Computed values

Calculations on a C atom (bonded to 4 F) of intact adsorbed CF4 on bare (0001) β-Si₃N₄ (areal coverage of 0.67 per square nanometer) with HSE06 ΔSCF on r²SCAN+rVV10 geometries (remark: its lab check passed, but had no case like this; the surface is metastable, as it has a lower form; at best metastable, as a reacted form is lower; less sure, as electrons probably drifted into a level that the hole pulls down; functionals disagree widely) yield an EB(C 1s) (adsorbate-free surface E_vac = 0, calibrated to one experimental line) of 301.78 eV.
Calculations on a C atom (in C2H8NSi; bonded to 3 H and N; one of 2 alike) of reacted SiH3(NMe2) (split into C2H8NSi (on O) and H (on Si)) on dried amorphous SiO2, with strained, exposed Si and 1.4 free OH per nm² (coverage 0.69 per nm²) with r²SCAN ΔSCF on r²SCAN+rVV10 geometries (remark: its lab check passed, but had no case like this; one small patch, and a learned potential made the glass; the surface is metastable, as it has a lower form; other products may be lower) yield an EB(C 1s) (adsorbate-free surface E_vac = 0, calibrated to one experimental line) of 291.35 eV.
With r²SCAN ΔSCF on r²SCAN+rVV10 geometries, we obtain for a C atom (bonded to 3 C; 3.8 Å above the adsorbate-free surface's top heavy atom) of intact adsorbed Mg(EtCp)2 on hydroxyl-terminated α-Al₂O₃(0001) at a bridging OH coverage of 15.3 nm⁻² (areal coverage of 0.73 per square nanometer) (remark: its lab check passed, but had no case like this; partly dissociated, with a bond stretched by over 18%) an EB(C 1s) (adsorbate-free surface E_vac = 0, calibrated to one experimental line) of 286.70 eV.
With r²SCAN ΔSCF on r²SCAN+rVV10 geometries, we obtain for a C atom (in C4H10In; bonded to 2 H, C and In; one of 2 alike) of the adsorbed product of the step O-H* + InEt3 → O-InEt2* + C2H6 on ZnO(0001) (wurtzite, hydroxylated, 5.6 bridging OH/nm²) (areal coverage of 0.92 per square nanometer) (remark: its lab check passed, but had no case like this; the slab has an unscreened polarization field; the slab's own field lowers the top's lines by roughly 0.2 eV against the substrate's; the product may have lower forms) an EB(C 1s) (adsorbate-free surface E_vac = 0, calibrated to one experimental line) of 287.24 eV.
Calculations on a C atom (in C5H7CuO2; bonded to H and 2 C) of the adsorbed product of the step Si-H* + Cu(acac)2 → Si-Cu(acac)* + Hacac on dimerized Si(100) (2×1) with a monolayer of H, one on each dimer atom (areal coverage of 0.85 per square nanometer) with PBEsol ΔSCF on r²SCAN+rVV10 geometries (remark: its lab check passed, but had no case like this; the product may have lower forms) yield an EB(C 1s) (adsorbate-free surface E_vac = 0, calibrated to one experimental line) of 288.66 eV.
Calculations on a C atom (in C2H6N; bonded to 3 H and N; one of 2 alike) of the adsorbed product of the step Ta(NMe2)5 → Ta(NMe2)4* + NMe2* on pristine p(2×2)-reconstructed Ge(100) with buckled dimers (areal coverage of 0.78 per square nanometer) with r²SCAN ΔSCF on r²SCAN+rVV10 geometries (remark: its lab check passed, but had no case like this; the product may have lower forms) yield an EB(C 1s) (adsorbate-free surface E_vac = 0, calibrated to one experimental line) of 290.38 eV.
With PBEsol ΔSCF on r²SCAN+rVV10 geometries, we obtain for a C atom (in C12H30N4W; bonded to 3 H and C; 2.4 Å above the adsorbate-free surface's top heavy atom; one of 3 alike) of reacted W(NtBu)2(NMe2)2 (turned into C12H31N4OW (with OH from the slab, on Hf and O)) on hydroxylated monoclinic HfO₂(-111) surface (2.3 terminal OH/nm², 2.3 bridging OH/nm²) (areal coverage of 0.57 per square nanometer) (remark: its lab check passed, but had no case like this; other products may be lower) an EB(C 1s) (adsorbate-free surface E_vac = 0, calibrated to one experimental line) of 289.31 eV.
Calculations on a C atom (in C4F3; bonded to 2 C and F) of reacted hexafluorobutadiene (split into 3 × F (on La) and C4F3 (on La and O)) on bare hexagonal La2O3(0001) (coverage 0.83 per nm²) with PBEsol ΔSCF on r²SCAN+rVV10 geometries (remark: its lab check passed, but had no case like this; other products may be lower; a little less sure, as it converged slowly) yield an EB(C 1s) (adsorbate-free surface E_vac = 0, calibrated to one experimental line) of 292.24 eV.
Calculations on a C atom (in C3H7O; bonded to H, O and 2 C) of reacted Ti(OiPr)4 (split into C9H21O3Ti (on O and Zr) and C3H7O (on Zr)) on bare (-111) surface of monoclinic ZrO₂ (areal coverage of 0.56 per square nanometer) with HSE06 ΔSCF on r²SCAN+rVV10 geometries (remark: its lab check passed, but had no case like this; other products may be lower) yield an EB(C 1s) (adsorbate-free surface E_vac = 0, calibrated to one experimental line) of 291.10 eV.
Calculations on a C atom (in C4H10Ga; bonded to 3 H and C; one of 2 alike) of the adsorbed product of the step GaEt3 → GaEt2* + Et* on clean TiN(100) surface (areal coverage of 0.86 per square nanometer) with r²SCAN ΔSCF on r²SCAN+rVV10 geometries (remark: its lab check passed, but had no case like this; the product may have lower forms; the hole is probably overscreened in this small cell; a charge-transfer final state, so the main line may lie higher) yield a C 1s core-level binding energy relative to EF (calibrated against one experimental peak) of 285.61 eV.
Calculations on a C atom (in C4H10AlO; bonded to 3 H and C; 3.2 Å above the adsorbate-free surface's top heavy atom) of reacted AlMe2(OiPr) (split into C4H10AlO (on Ga and O) and CH3 (on Ga)) on bare (010) β-Ga₂O₃ (areal coverage of 0.73 per square nanometer) with PBEsol ΔSCF on r²SCAN+rVV10 geometries (remark: its lab check passed, but had no case like this; the surface is metastable, as it has a lower form; other products may be lower) yield an EB(C 1s) (adsorbate-free surface E_vac = 0, calibrated to one experimental line) of 289.96 eV.
Calculations on a C atom (bonded to H, 2 C and Mo; one of 4 alike) of intact adsorbed Mo(C6H6)2 on clean Mo(110) (areal coverage of 0.89 per square nanometer) with RPBE ΔSCF on r²SCAN+rVV10 geometries (remark: its lab check passed, but had no case like this; partly dissociated, with a bond stretched by over 18%) yield a C 1s core-level binding energy relative to EF (calibrated against one experimental peak) of 284.02 eV.
With r²SCAN ΔSCF on r²SCAN+rVV10 geometries, we obtain for a C atom (bonded to H and 2 C; one of 2 alike) of intact adsorbed MgCp2 on bare W(110) (coverage 0.88 per nm²) (remark: its lab check passed, but had no case like this; partly dissociated, with a bond stretched by over 18%) a C 1s core-level binding energy relative to EF (calibrated against one experimental peak) of 284.31 eV.
With r²SCAN ΔSCF on r²SCAN+rVV10 geometries, we obtain for a C atom (bonded to 2 H, N and C) of intact adsorbed (3-aminopropyl)triethoxysilane on bare Ru(0001) (coverage 0.63 per nm²) (remark: its lab check passed, but had no case like this) a C 1s core-level binding energy relative to EF (calibrated against one experimental peak) of 286.26 eV.
Calculations on a C atom (bonded to H and 2 C; one of 2 alike) of intact adsorbed CoCp2 on bare, unpassivated NiSi(010) (space group No. 62, Pnma setting, b shortest) (areal coverage of 0.89 per square nanometer) with PBEsol ΔSCF on r²SCAN+rVV10 geometries (remark: its lab check passed, but had no case like this; the thin slab distorts; the surface is metastable, as it has a lower form; partly dissociated, with a bond stretched by over 18%; a bond of the surface opens) yield a C 1s core-level binding energy relative to EF (calibrated against one experimental peak) of 284.20 eV.
With PBEsol ΔSCF on r²SCAN+rVV10 geometries, we obtain for a C atom (bonded to 3 H and S) of intact adsorbed MeSH on clean Rh(111) (areal coverage of 1.01 per square nanometer) (remark: its lab check passed, but had no case like this; at best metastable, as a reacted form is lower) a C 1s core-level binding energy relative to EF (calibrated against one experimental peak) of 284.89 eV.